First-principles data

conversion of adsorbed Ir(acac)3 into adsorbed Ir(CH3C(O)CC(CH3)O)(acac)2 plus adsorbed H on Ir(211) covered beforehand with 5.5 NH per nm², 1.82 nm² cell, acac: acetylacetonate by harmonic transition-state theory on RPBE//rev-vdW-DF2 (remark: the layer rearranges into a higher form than its reference, and a lower one may exist; the search may have missed a lower arrangement of the layer; may be too fast, as any rise to the separated fragments isn't counted; the reactant is unbound in this method, so this means little) -> log10 of the forward rate constant in s⁻¹ (200 °C) 6.1, log10 of the forward rate constant in s⁻¹ (300 °C) 7.3, log10 of the forward rate constant in s⁻¹ (400 °C) 8.2